Formula  System  Method  Remark  Result
amorphous SiO2 with 4.1 Si-CH3 per nm²  one impact of a neutral 25 eV H atom, incident along the normal, aimed at a point 0.1 Å from the highest Si atom, on a line that passes 1.28 Å from H 1.7 Å above the top and 1.40 Å from C 0.8 Å above the top, slab at 0 K, depths below the host's highest atom, negative above it  r2SCAN molecular dynamics  the pseudopotentials make the closest collision's repulsion too low; one trajectory, not a mean; a learned potential made the glass  instantaneous separation r between the projectile and its nearest neighbour at 5.8 fs 0.87 Å; instantaneous separation r between the projectile and its nearest neighbour at 6.4 fs 0.71 Å; instantaneous separation r between the projectile and its nearest neighbour at 7.5 fs 1.15 Å; instantaneous separation r between the projectile and its nearest neighbour at 8.5 fs 1.55 Å; instantaneous separation r between the projectile and its nearest neighbour at 10.5 fs 2.43 Å; instantaneous separation r between the projectile and its nearest neighbour at 11.5 fs 2.98 Å
initially adsorbate-free p(2×2) asymmetric-dimer Si(100) slab with F added at an areal density of 13.5 nm⁻²  one impact of a neutral 25 eV Ne atom, normal impact, in-plane distance from the aim point 0.72 Å for F (height 1.0 Å) and 1.81 Å for Si (depth 0.2 Å), sample at 0 K, depths referenced to the topmost host atom, negative outward  r2SCAN molecular dynamics  one trajectory, not a mean  instantaneous separation r between the projectile and its nearest neighbour at 0.8 fs 2.81 Å; instantaneous separation r between the projectile and its nearest neighbour at 5 fs 2.19 Å; instantaneous separation r between the projectile and its nearest neighbour at 9.3 fs 1.61 Å; instantaneous separation r between the projectile and its nearest neighbour at 13.2 fs 1.33 Å; instantaneous separation r between the projectile and its nearest neighbour at 14.4 fs 1.35 Å; instantaneous separation r between the projectile and its nearest neighbour at 20.9 fs 1.85 Å
unsupported ML h-BN  one impact of a neutral 50 eV Ar atom, incident at 75° from the normal, on a line that passes 1.75 Å from N at the top and 1.78 Å from B at the top, slab at 0 K, depths below the host's highest atom, negative above it  r2SCAN molecular dynamics  one trajectory, not a mean  instantaneous separation r between the projectile and its nearest neighbour at 0.8 fs 3.46 Å; instantaneous separation r between the projectile and its nearest neighbour at 5 fs 3.42 Å; instantaneous separation r between the projectile and its nearest neighbour at 9.2 fs 3.18 Å; instantaneous separation r between the projectile and its nearest neighbour at 13.4 fs 2.96 Å; instantaneous separation r between the projectile and its nearest neighbour at 17.6 fs 2.82 Å; instantaneous separation r between the projectile and its nearest neighbour at 21.8 fs 2.74 Å
bare TiN(100)  one impact of a neutral 50 eV Ar atom, incident along the normal, on a line that passes 0.63 Å from N at the top and 1.49 Å from Ti 0.2 Å below the top, slab at 0 K, depths below the host's highest atom, negative above it  r2SCAN molecular dynamics  one trajectory, not a mean  instantaneous separation r between the projectile and its nearest neighbour at 24.6 fs 1.48 Å; instantaneous separation r between the projectile and its nearest neighbour at 31.9 fs 1.85 Å; instantaneous separation r between the projectile and its nearest neighbour at 93 fs 2.49 Å; instantaneous separation r between the projectile and its nearest neighbour at 149.4 fs 2.41 Å; instantaneous separation r between the projectile and its nearest neighbour at 174.8 fs 2.45 Å; instantaneous separation r between the projectile and its nearest neighbour at 204.8 fs 4.00 Å
clean (110) surface of tungsten  one impact of a neutral 5 eV Cl atom, incident at 90° to the surface plane, undeflected path 0.87 and 0.84 Å from W atoms at the top and 2.1 Å below it, respectively, target temperature 0 K, depth increasing inward from the highest host atom  r2SCAN molecular dynamics  one trajectory, not a mean  instantaneous separation r between the projectile and its nearest neighbour at 1.3 fs 3.58 Å; instantaneous separation r between the projectile and its nearest neighbour at 11.4 fs 2.97 Å; instantaneous separation r between the projectile and its nearest neighbour at 20.9 fs 2.36 Å; instantaneous separation r between the projectile and its nearest neighbour at 32.9 fs 1.77 Å; instantaneous separation r between the projectile and its nearest neighbour at 34.9 fs 1.76 Å; instantaneous separation r between the projectile and its nearest neighbour at 46.4 fs 2.25 Å
fluorinated (-111) facet of m-HfO<sub>2</sub> carrying 18.3 F per nm²  one impact of a neutral 25 eV Ar atom, incidence angle 30° to the normal, impact parameters 1.02 Å (F, 1.2 Å above the top) and 1.97 Å (F, 1.0 Å above the top), 0 K, depth zero at the highest host atom, positive inward, negative outward  r2SCAN molecular dynamics  one trajectory, not a mean  instantaneous separation r between the projectile and its nearest neighbour at 33.1 fs 1.96 Å; instantaneous separation r between the projectile and its nearest neighbour at 43.4 fs 1.82 Å; instantaneous separation r between the projectile and its nearest neighbour at 79.5 fs 2.49 Å; instantaneous separation r between the projectile and its nearest neighbour at 95.4 fs 2.60 Å; instantaneous separation r between the projectile and its nearest neighbour at 112 fs 2.78 Å; instantaneous separation r between the projectile and its nearest neighbour at 145.5 fs 3.57 Å
rearranged amorphous Si<sub>3</sub>N<sub>4</sub> with F and NH  one impact of a neutral 35 eV Ar atom, impinging along the normal, 0.1 Å off the middle of the widest gap between top atoms, lateral distances 0.24 Å to H sitting 1.7 Å below the top and 0.37 Å to N sitting 2.5 Å below the top, 0 K slab, depths referenced to the host's top atom (positive below, negative above)  r2SCAN molecular dynamics  one trajectory, not a mean; a learned potential made the glass  instantaneous separation r between the projectile and its nearest neighbour at 1 fs 2.95 Å; instantaneous separation r between the projectile and its nearest neighbour at 6 fs 2.30 Å; instantaneous separation r between the projectile and its nearest neighbour at 11 fs 1.70 Å; instantaneous separation r between the projectile and its nearest neighbour at 16 fs 1.45 Å; instantaneous separation r between the projectile and its nearest neighbour at 21.5 fs 1.69 Å; instantaneous separation r between the projectile and its nearest neighbour at 22.5 fs 1.70 Å
p(2×2) buckled-dimer model of the bare Si<sub>0.5</sub>Ge<sub>0.5</sub>(100) surface  one impact of a neutral 35 eV Ar atom, incident at 90° to the surface plane, undeflected path 0.80 and 1.81 Å from Ge atoms at the top and 1.5 Å below it, respectively, target temperature 0 K, depth increasing inward from the highest host atom  r2SCAN molecular dynamics  one trajectory, not a mean  instantaneous separation r between the projectile and its nearest neighbour at 29.5 fs 1.82 Å; instantaneous separation r between the projectile and its nearest neighbour at 37.5 fs 2.68 Å; instantaneous separation r between the projectile and its nearest neighbour at 60.6 fs 2.15 Å; instantaneous separation r between the projectile and its nearest neighbour at 102.7 fs 3.15 Å; instantaneous separation r between the projectile and its nearest neighbour at 135.7 fs 3.10 Å; instantaneous separation r between the projectile and its nearest neighbour at 182.9 fs 3.92 Å